a-InGaZnO4 model prepared by cooling at 270 K/ps, Ga atom (neighbours O at 1.86, 1.89, 1.89 and 1.92 Å; H at 1.80 Å; nearest metal Zn at 2.97 Å; 1.8 Å from the defect) at interstitial H (charge -1; as H on metal; nearest metals Ga at 1.8 Å, Zn at 1.8 Å, Zn at 2.0 Å, Ga at 2.7 Å and In at 3.5 Å); LAK ΔSCF on r2SCAN geometries (remark: not checked against measurements; a learned potential made the glass; usually not the lowest form at this charge; without the cell's charged background, about 0.2 eV higher per unit of positive charge); Ga 2p core-level binding energy shift relative to the Ga average in the defect-free film: -0.30 eV